| Formula | Symmetry | Case | Method | Remark | Result |
|---|---|---|---|---|---|
| Ga5InB2P8 | R3m, rhombohedral | cell parameters taken from InGa5B2As8 | MS-PBEl | - | computed energy gap 0.42 eV |
| AlZnAsSe | R3m, rhombohedral | - | BEEF-vdW | - | Debye temperature from elastic constants 320.0 K |
| MgRuAl | Pmmm | - | r2SCAN | - | magnetization M 0.11 μB per atom |
| Al4PtNi3 | Pmmm, orthorhombic | - | PET-OMat-S (machine-learned potential) | - | shear modulus (VRH average) 57.80 GPa; Young's modulus (Voigt–Reuss–Hill average) 155.1 GPa; polycrystalline Poisson's ratio ν (Hill average) 0.342; longitudinal sound velocity vl (polycrystalline) 5.564 km/s; speed of sound (shear waves, polycrystal) 2.727 km/s; Debye temperature from elastic constants 389.9 K |
| Pd2PtFe3 | Cmmm, orthorhombic | - | PBEsol | without LO-TO splitting | highest phonon wavenumber at q = 0 (without LO–TO splitting) 248 1/cm |
| AcScSeO6 | P312 | - | SevenNet-0+D3(BJ) (machine-learned potential) | - | bulk modulus B0 105 GPa |
| ZnHg2CdTe4 | I-4, tetragonal | - | CAM-B3LYP | - | computed energy gap 2.97 eV |
| GaVF6 | R-3, rhombohedral | - | r2SCAN | without LO-TO splitting | highest phonon wavenumber at q = 0 (without LO–TO splitting) 651 1/cm |
| Hf3PtZn2 | P-3m1 | - | HSE06 | - | heat of formation -0.42 eV/atom |
| ZrCaN2 | R-3m, rhombohedral | (0001) in-plane biaxial strain of +1% | AM05 | - | mean atomic volume 13.2 Å³ per atom |
| Hf3MgN4 | Pm-3m, cubic | - | MACE-MPA-0 (machine-learned potential) | - | heat of formation -1.70 eV/atom |
| Co2STe | P-4m2 | - | PBEsol+DMFT | - | long-time d-shell moment in the paramagnet (maximum over sites) 0.230 μ_B; maximum equal-time d-shell moment 1.440 μ_B; quasiparticle mass enhancement 1.491 |